r2SCAN predicts that PtBaSi3 (I4mm) has a heat of formation of -0.6 eV atom⁻¹.
LDA gives NbTaN (P4/nmm) a heat of formation of -1.0 eV atom⁻¹.